Calculated properties

PBEsol gives TaNb₂SiC₄ in P3m1, trigonal (pressure: 4.5 GPa) (remark: without LO-TO splitting) a highest zone-center phonon of 732 cm-1.